Computed values

Q: What does GFN1-xTB (tight binding) give for Cu4I3Cl (#215) ((001) biaxial strain, ε = -1.5%)?
A: The electron effective mass is 0.22 m_e.

Task: estimate the r²SCAN result for Ni2SiO4 (Fd-3m) (at 10 GPa).
Answer: electron effective mass 1.31 m_e

Task: estimate the r²SCAN result for Ru3AgNi2Pt2 (#107).
Answer: volume 13.6 Å³/atom

Q: What does PBEsol+DMFT give for Ti3TaIn2C2 (P3m1)?
A: The largest lasting moment of a d shell in the paramagnet is 0.076 μB, the largest instantaneous moment of a d shell is 1.561 μB and the mass enhancement of the quasiparticles is 1.090.

Task: estimate the GGA-PBEsol result for AlInPAs (#156).
Answer: transverse speed of sound in a polycrystal 2.831 km/s and elastic Debye temperature 325.4 K

Q: What does r²SCAN give for Al5Ni4 (#2)?
A: The formation energy is -0.53 eV/atom.

Q: What does HSE give for CoCa8 (#225) (remark: without LO-TO splitting)?
A: The highest zone-center phonon is 191 cm-1.

Task: estimate the HSE result for Al8Ga2P4Sb5As (#5).
Answer: lattice constant a 5.826 Å, lattice constant b 29.24 Å, lattice constant c 5.826 Å, density 3.892 g/cm³, mean distance to the nearest neighbour 2.480 Å and β of the conventional cell 90.04 °

Task: estimate the r²SCAN result for Al6W2Nb (#21) (at 6 GPa).
Answer: density of states within about 0.2 eV of the Fermi level 0.701 states/eV per atom

Task: estimate the HSE result for perovskite yttrium scandate (uniaxial strain ∥ [001]: -3%, transverse dimensions constant).
Answer: calculated band gap 6.45 eV
In experiments on YScO3 (phase not stated), the band gap is 5.8 eV (film, co-sputtered on Ge).

Q: What does HSE give for BiPd5 (#67)?
A: The volume is 16.3 Å³/atom.

Q: What does MACE-MPA-0 (machine-learned potential) give for SnTi3N (#63)?
A: The lowest optical phonon at the zone centre (negative if imaginary) is 82.26 cm⁻¹.

Q: What does HSE give for Sr2CaRuO6 (I4/m) (-0.8% biaxial strain in the (001) plane)?
A: The volume is 13.3 Å³/atom.

Q: What does GGA-PBEsol give for PbTm3Ge (#221)?
A: The formation energy is -0.36 eV/atom.

Q: What does PET-OMat-S (machine-learned potential) give for B4P3As (#156)?
A: The elastic constant C44 is 124.5 GPa, the Poisson's ratio (Hill average) is 0.134, the Vickers hardness (empirical estimate) is 21.80 GPa, the longitudinal speed of sound in a polycrystal is 9.795 km/s, the transverse speed of sound in a polycrystal is 6.369 km/s and the elastic Debye temperature is 900.5 K.

Task: estimate the GGA-PBEsol result for barium platinate (#63).
Answer: volume 13.5 Å³/atom

Q: What does r²SCAN give for Ni2PdCo7 (#156)?
A: The lattice constant a is 2.523 Å, the lattice constant c is 20.30 Å, the density is 9.441 g/cm³ and the mean distance to the nearest neighbour is 2.444 Å.

Task: estimate the optB88-vdW result for LaCoGa5 (P4/mmm).
Answer: calculated band gap 0.00 eV

Q: What does r²SCAN give for CoNi2Hg (P4/mmm) (on the lattice of CoNi2Zn)?
A: The magnetic moment is 0.71 μB/atom.

Q: What does GGA-PBEsol give for Cu2SiSe3 (#9) ((010) biaxial strain, ε = +1.5%) (remark: doubtful: the gap is so narrow that the bands may be inverted)?
A: The hole mass (harmonic mean over directions) is 0.364 m_e.

Task: estimate the GGA-PBEsol result for chalcopyrite MgSiN2 (I-42d) (+2.4% biaxial strain in the (001) plane).
Answer: electron effective mass 0.43 m_e

Q: What does DFT-LDA give for PtSnHfS6 (#156) (remark: doubtful: it includes the strain energy of another functional's geometry)?
A: The formation energy is -0.91 eV/atom.

Task: estimate the OFR2 result for HfTi3CrC5 (R3m).
Answer: formation energy -0.79 eV/atom

Task: estimate the r²SCAN+D4 result for C18H4F4N4O4 (P-1).
Answer: formation energy -0.34 eV/atom